DFT results

| compound | space group | system | observed | method | remark | vacuum work function [eV] |
|---|---|---|---|---|---|---|
| (010) PrAuAl surface | Pnma, No. 62 | slab thickness = 4.5 Å | - | PBEsol+SOC | - | 3.46 |
| (100) SrHfPt surface | P4/nmm, No. 129 | slab thickness = 11.7 Å | - | DFT (LDA) | - | 2.51 |
| Ni2CuAl | I-4m2 | (100) surface, 5.3 Å film | - | DFT-PBEsol | - | 4.71 |
| SrRhCoSi2 | I-4m2 | (100) surface, 4.0 Å film | - | DFT-PBEsol | - | 3.78 |
| V2MoSe6 | C2/m | sheet, 1 layer | - | DFT (r2SCAN) | - | 5.32 |
| Ca5PdAg4 | P4/mmm | (101) surface, 10.6 Å film | - | hybrid DFT (HSE06) | - | 3.16 |
| BaMo<sub>3</sub>Te<sub>3</sub> | - | slab cut parallel to the (0001) plane, thickness ~11 Å, Ca replacing the outermost Ba atoms | - | optB88-vdW | - | 3.75 |
| (11-20) Ru<sub>2</sub>BiO<sub>6</sub> surface | P-31m, No. 162 | slab thickness = 7.8 Å | - | DFT (r2SCAN) | - | 5.39 |
| (100) Pt<sub>4</sub>Cu<sub>5</sub> surface | I4/mmm, No. 139 | slab thickness = 11.8 Å | - | hybrid DFT (HSE06) | - | 4.75 |
| Pt2Pd7 | P-62m | (10-10) surface, 19.7 Å film | - | r2SCAN+SOC | - | 5.41 |
| (10-10) CoNi<sub>2</sub>Ga<sub>6</sub> surface | P-3m1, No. 164 | slab thickness = 13.8 Å | - | hybrid DFT (HSE06) | - | 4.31 |
| (110) Nb<sub>5</sub>Te<sub>4</sub> surface | I4/m, No. 87 | slab thickness = 21.8 Å | - | DFT-PBEsol | - | 3.85 |
| (11-20) WMo<sub>2</sub>CrN<sub>4</sub> surface | P-6m2, No. 187 | slab thickness = 5.6 Å | - | DFT-PBEsol | - | 4.39 |
| (101) TaPd surface | P4/mmm, No. 123 | slab thickness = 11.5 Å | - | DFT (r2SCAN) | - | 4.73 |
| PdNb<sub>2</sub>S<sub>6</sub> | C2/m, No. 12 | 2D sheet, 1 monolayer | - | rev-vdW-DF2 | - | 5.82 |
| (110) TiMoSn surface | I4/mmm, No. 139 | slab thickness = 8.9 Å | - | DFT-PBEsol | - | 4.47 |
| (100) ScZr<sub>2</sub>In<sub>3</sub> surface | Cmmm, No. 65 | slab thickness = 4.4 Å | - | DFT (r2SCAN) | - | 3.82 |
| Hf<sub>3</sub>Zr<sub>2</sub>S<sub>9</sub>Te | - | N<sub>S</sub> (site 3 of 9) in a sheet, 1-in-18 replacement | - | DFT-PBEsol | doubtful | 6.01 |
| (110) Ru<sub>4</sub>CoAl<sub>5</sub> surface | P4/mmm, No. 123 | slab thickness = 6.3 Å | - | r2SCAN+rVV10 | - | 4.86 |
| FePt2Ni | I-4m2 | (100) surface, 9.3 Å film | - | DFT (r2SCAN) | - | 4.90 |
| (100) HfTi<sub>2</sub>Ga<sub>2</sub> surface | P4/mbm, No. 127 | slab thickness = 3.6 Å | - | DFT (r2SCAN) | - | 4.15 |
| CuNi3Sn2Sb | Cm | (010) surface, 6.0 Å film | - | BEEF-vdW | - | 4.67 |
| (001) Ir<sub>2</sub>Rh surface | I4<sub>1</sub>/amd, No. 141 | slab thickness = 11.4 Å | - | optB88-vdW | - | 5.51 |
| (001) Hf<sub>4</sub>NbN<sub>5</sub> surface | I4/m, No. 87 | slab thickness = 6.7 Å | - | hybrid DFT (HSE06) | - | 2.05 |
| (110) Rb<sub>4</sub>Hg<sub>2</sub>O surface | C2/m, No. 12 | slab thickness = 12.3 Å | - | DFT-PBEsol | - | 1.86 |
| (101) V<sub>4</sub>CrIr<sub>5</sub> surface | P4/mmm, No. 123 | slab thickness = 10.7 Å | - | r2SCAN+rVV10 | - | 4.51 |
| (110) Nb<sub>2</sub>VAu surface | P4/mmm, No. 123 | slab thickness = 4.6 Å | - | hybrid DFT (HSE06) | - | 4.15 |
| (110) Y<sub>4</sub>RuCu<sub>3</sub> surface | P4/mmm, No. 123 | slab thickness = 4.8 Å | - | hybrid DFT (HSE06) | - | 3.16 |
| (100) C54 RuAl<sub>2</sub> surface | - | slab thickness = 8.2 Å | - | DFT (r2SCAN) | - | 4.66 |
| In<sub>3</sub>Se<sub>4</sub> | R-3m, No. 166 | 2D sheet, number of layers: 2 | - | r2SCAN-L | doubtful | 4.99 |
| (11-20) β-USi<sub>2</sub> surface | P6/mmm, No. 191 | slab thickness = 4.0 Å | USi2 (phase not stated): work function 3 eV (thermionic emission) | hybrid DFT (HSE06) | - | 4.01 |
| (001) ZrIn<sub>2</sub> surface | I4<sub>1</sub>/amd, No. 141 | slab thickness = 6.8 Å | - | DFT (LDA) | - | 4.25 |